Calculated properties

Within SOGGA, a (11-20) slab of ZnHgCd3S5 [No. 160] (4.1 Å slab) (remark: doubtful: it includes the strain energy of another functional's geometry) is found to have a specific surface energy of 0.30 J/m^2.

The (001) surface of AgCu3 [Imma] (14.8 Å film) was studied in EAM (force field), where its specific surface energy equals 0.96 J/m^2.

Within DFT (r2SCAN), a (110) slab of In2Ag2AuPd2 [No. 12] (11.3 Å slab) is found to have a specific surface energy of 1.08 J/m^2.

A (10-10) slab of CdPdCe [No. 189] (13.1 Å slab) was studied in DFT (PBEsol), where its specific surface energy equals 1.34 J/m^2.

Within DFT (PBEsol), a (110) slab of BiSc3Te2 [No. 139] (5.8 Å slab) is found to have a specific surface energy of 0.37 J/m^2.

A (10-10) slab of VLaN2 [No. 152] (6.4 Å slab) was studied in PET-OMat-S (machine-learned potential), where its specific surface energy equals 1.27 J/m^2.

A (010) slab of Al8CuRh2 [No. 12] (20.4 Å slab) was studied in hybrid DFT (HSE06) (remark: doubtful: it includes the strain energy of another functional's geometry), where its specific surface energy equals 1.17 J/m^2.

A (100) slab of Bi2In4Ba [No. 136] (9.1 Å slab) was studied in hybrid DFT (HSE06) (remark: doubtful: it includes the strain energy of another functional's geometry), where its specific surface energy equals 0.33 J/m^2.